Simulation summary

Al2 Ba1 S4 [I422, tetragonal] was studied in DD-r2SCANH, where its calculated bandgap equals 5.62 eV. As measured, Al2 Ba1 S4 (cubic, Pa-3) has a band gap of 4.1 eV.